Calculated properties

Within r2SCAN on r2SCAN+rVV10 geometries, a surface Cu atom (bonded to H and 9 Cu; level with the adsorbate-free surface's top heavy atom; one of 2 alike) beside reacted AlH3(NMe3) (split into C3H11AlN (on Cu) and H (on Cu)) on bare Cu(111) surface (at a coverage of 1.14/nm²) (remark: other products may be lower) is found to have a ground-state Bader charge of Cu of 0.07 e, a net Bader charge of the core-ionized copper atom, core-hole charge included of 0.56 e and a spread of initial-state Cu 2p3/2 binding-energy shifts over like sites (maximum minus minimum) of 0.14 eV.
outward diffusion of H at the Ru/Si-terminated CsCl-type RuSi(110) surface (the most weakly bound atom of an adsorbed layer of 9.6 H atoms/nm² (7 per cell), with the others left on the surface, from its most stable site up to 2.15 Å deep to that on the surface, no tunneling) was studied in BEEF-vdW + harmonic transition-state theory on rescaled rev-vdW-DF2 geometries and vibrations (remark: not checked against measurements), where its log₁₀[k(200 °C)/s⁻¹] equals 13.0, its log₁₀[k(300 °C)/s⁻¹] equals 13.1 and its log₁₀[k(400 °C)/s⁻¹] equals 13.1.
Within DD-PBE0, a single F-for-O substitution in amorphous-phase InGaZnO4 (O site with bonds of 1.90 Å to Ga, 2.13 Å to Zn, and 2.18 and 2.25 Å to In before substitution) (remark: a learned potential made the glass; not checked against measurements; one site in one model) is found to have an incorporation energy of ½F2 into the O vacancy (initial charge 0, final charge +1, Fermi energy at the CBM, negative if exothermic) of -4.15 eV and an incorporation energy of ½F2 into the O vacancy (initial charge +2, final charge +1, Fermi energy at the CBM, negative if exothermic) of -5.03 eV.
oxygen vacancy in amorphous In–Ga–Zn–O (In:Ga:Zn = 5:1:6) (162-atom model no. 7) was studied in HSE06 (remark: a learned potential made the glass; not checked against measurements; the highest saddle's energy is only estimated; corrected for the glass's own relaxation), where its long-range migration enthalpy E_m from the ground-state site, q = +2 equals 1.29 eV.
the aqueous cleavage of the Si-N bond of Si(OH)2F-NHSiH3 (a cluster model of silicon nitride) by water (3 further explicit waters, in pure water, associative path) was studied in ωB97M-V/C-PCM//B3LYP-D4 (remark: this method missed its lab check; the change with temperature is unreliable; ωB97M-V's Si-N barriers are far below those from measured etch rates), where its log10 of the Eyring rate constant per bond (s⁻¹) in pure water at 80 °C equals 1.6 and its log10 of the Eyring rate constant per bond (s⁻¹) in pure water at 160 °C equals 1.8.
Within r2SCAN+rVV10, the reaction Sn(hfac)3* + F* → Sn vacancy + SnF(hfac)3(g) at a top Sn atom (originally bonded to 6 F) on SnF4(001) (1.65 nm² cell) (remark: not checked against measurements; a state may be metastable; crowded by its periodic images) is found to have a desorption energy of the etching product of 2.61 eV.
an isolated pair of neutral Te and Ta atoms (lowest electronic state found, relative to the separate atoms) was studied in scalar-relativistic CCSD(T) (remark: not checked against measurements; lacks spin-orbit coupling, which matters here), where its interaction energy at a separation of 1.1 Å equals 192.8 eV, its interaction energy at a separation of 1.2 Å equals 127.4 eV, its interaction energy at a separation of 1.3 Å equals 84.46 eV, its interaction energy at a separation of 1.4 Å equals 56.55 eV, its interaction energy at a separation of 1.5 Å equals 36.93 eV and its interaction energy at a separation of 1.6 Å equals 23.60 eV.
N(O)–N(O) in monoclinic hafnium(IV) oxide (charge -1, spin 1/2, on the O site with 4 Hf at a mean 2.20 Å and the O site with 4 Hf at a mean 2.20 Å, about Ci symmetry, nucleus: N with 4 Hf at 2.11 to 2.25 Å, part of the defect and with the most spin, mean of 2 alike) was studied in HSE06 (remark: this charge is never the stable one), where its isotropic hyperfine parameter A_iso of ¹⁴N equals 19.0 MHz, its ¹⁴N anisotropic hyperfine constant b (A∥ = a + 2b) equals 20.6 MHz, its ¹⁴N NQCC equals 3.69 MHz, its EFG asymmetry parameter η equals 0.15, its spin density integrated over the atom's Voronoi cell equals 0.427 electrons and its s-orbital spin population in the atom's PAW sphere equals 0.012 electrons.